Calculated properties

LDA on r2SCAN+rVV10 geometries predicts that an isolated slab with 5 metal-atom layers built from bulk ferroelectric Pca21 HfO2 in the (111) orientation (polar c axis, 45 Å² surface cell with 3 H2O adsorbed per face and 1 H⁺ moved from the P+ face to the P− face) (remark: not checked against measurements; sensitive to the arrangement of H) has a vacuum level difference between the polar faces (positive minus negative) of 0.84 eV. r2SCAN on r2SCAN+rVV10 geometries gives a free-standing (001) film of 6 cation layers cut from polar orthorhombic (Pca21) Hf0.5Zr0.5O2 (polar axis c, Hf and Zr in alternate planes, with 2 H2O taken up on each face per 26 Å² cell, faces named by its polarization as cut) (remark: not checked against measurements; the film left that phase as it relaxed, and what it became depends on the search; sensitive to the arrangement of H) a vacuum level difference between the polar faces (positive minus negative) of 0.00 eV. r2SCAN+rVV10 predicts that a free-standing (111) film of 10 cation layers cut from polar orthorhombic (Pca21) ZrO2 (polar axis c, with 1 × (OH⁻ added on the positive face and H⁺ added on the negative face) per 46 Å² cell) (remark: not checked against measurements; sensitive to the arrangement of H) has a vacuum level difference between the polar faces (positive minus negative) of 0.62 eV and an ionization energy shift with respect to the bare film (referenced to the bulk band edge, average of both faces) of -0.76 eV.